{"compound": "Ta6GeBi", "space_group": "F4132", "method": "r2SCAN", "crystal density [g/cm³]": 15.66, "E_compound − E_competing phases [meV per atom]": 150, "E_coh per atom [eV per atom]": 6.75, "D(EF) [per eV per atom]": 0.66}
{"compound": "La3Ag3Al2", "space_group": "Pmmm", "method": "r2SCAN", "crystal density [g/cm³]": 6.52, "E_compound − E_competing phases [meV per atom]": 67, "E_coh per atom [eV per atom]": 3.78, "D(EF) [per eV per atom]": 0.88}
{"compound": "MgCo3Zn2", "space_group": "P3m1", "method": "r2SCAN", "crystal density [g/cm³]": 6.89, "E_compound − E_competing phases [meV per atom]": 31, "E_coh per atom [eV per atom]": 3.19, "D(EF) [per eV per atom]": 0.45}
{"compound": "Li3PO4", "space_group": "I-42m", "lab value": "Li3PO4 (phase not stated): density = 2.45 g/cm³", "method": "r2SCAN", "crystal density [g/cm³]": 2.51, "E_compound − E_competing phases [meV per atom]": 19, "E_coh per atom [eV per atom]": 5.00}
{"compound": "Ba3CS", "space_group": "I41/amd", "method": "r2SCAN", "crystal density [g/cm³]": 3.67, "E_compound − E_competing phases [meV per atom]": 85, "E_coh per atom [eV per atom]": 4.27, "D(EF) [per eV per atom]": 0.78}
{"compound": "Cu3Sn2O5", "space_group": "C2/m", "method": "r2SCAN+rVV10", "crystal density [g/cm³]": 7.18, "E_compound − E_competing phases [meV per atom]": 150, "E_coh per atom [eV per atom]": 4.54, "D(EF) [per eV per atom]": 0.15}
{"compound": "ScGa3N4", "space_group": "Pmc21", "method": "r2SCAN", "crystal density [g/cm³]": 5.33, "E_compound − E_competing phases [meV per atom]": 109, "E_coh per atom [eV per atom]": 4.89}
{"compound": "InAlSe2S", "space_group": "Pnma", "method": "r2SCAN+rVV10", "crystal density [g/cm³]": 4.22, "E_coh per atom [eV per atom]": 3.86}